Al2ZnTe2Se2 in C2 by r2SCAN+rVV10 → formation energy -0.74 eV per atom